Crystal, Space group, System, Method, Band gap of the r2SCAN run from which G0W0 starts [eV]
MnSn2O6, P42/mnm, start: r²SCAN, DFT (r²SCAN), 1.52
NbSiO4, "I41/amd, tetragonal", start: r²SCAN, DFT (r²SCAN), 0.91
FeBaF4, "Cmc21, orthorhombic", start: r²SCAN, DFT (r²SCAN), 1.41
spinel Mn2CoO4, -, start: r²SCAN, DFT (r²SCAN), 0.92
TiFe3Na3O8, "P2/m, monoclinic", start: r²SCAN, DFT (r²SCAN), 1.24
NiTeO4, "P21/c, monoclinic", start: r²SCAN, DFT (r²SCAN), 1.08